Calculated properties

When interstitial oxygen near the interface between amorphous ZrO₂ and the underlying amorphous Al₂O₃ (inside the amorphous Al₂O₃ film, 2.6 Å off interface 2, +2 state bonded to 2 aluminum and 1 oxygen, -2 state bonded to 3 aluminum) is calculated with TASK (remark: one site in one model; the defect moves or rebonds away from this site; not converged with the cell's size; its depth differs with its charge; the same calculation in HSE06 missed its lab check), the (0/-2) charge transition level above the a-ZrO₂ VBM is 1.19 eV.